First-principles data

Formula, Symmetry, System, Functional, Remark, Surface energy [J m-2]
NiPtGe₂, Pmc2₁, "(010) face, slab thickness = 12.1 Å", DFT-PBEsol, doubtful: it includes the strain energy of another functional's geometry, 2.0
MgZnO2, Cmmm, "(010) surface, 15.4 Å film", MACE-MPA-0 (machine-learned potential), -, 2.9
WZ AlAs, -, "(112̄0) face, slab thickness = 8.0 Å", DFT-PBE, doubtful: it includes the strain energy of another functional's geometry, 0.7
L11 CuPt, -, "(101̄0) face, slab thickness = 6.3 Å", vdW-DF-C09, doubtful: it includes the strain energy of another functional's geometry, 2.5
NbSiC₂, P6₃mc, "(101̄0) face, slab thickness = 13.7 Å", DFT (LDA), -, 1.7
TaGeSi, P3₂12, "(0001) face, slab thickness = 6.7 Å", DFT-PBE, doubtful: it includes the strain energy of another functional's geometry, 2.0
TiGeO4, Cmmm, "(010) surface, 12.9 Å film", DFT (r2SCAN), -, 1.1
CaB6, Pm-3m, "(110) surface, 8.8 Å film", MS2, doubtful: it includes the strain energy of another functional's geometry, 3.3